According to optB88-vdW//rev-vdW-DF2, the reaction Ru(CH2CHCHCH2)(PhEt)* + O* → Ru(CH2CHCCH2)(PhEt)* + OH* on Ru(10-15) (PhEt: ethylbenzene) (remark: the same calculation in rev-vdW-DF2 missed its lab check) has an activation barrier from the separately adsorbed reactants of 2.24 eV.
According to rev-vdW-DF2, *WOF4 + *B → *WOF3 + *BF on W(110) (remark: this method missed its lab check) has an activation barrier from the separately adsorbed reactants of 0.73 eV.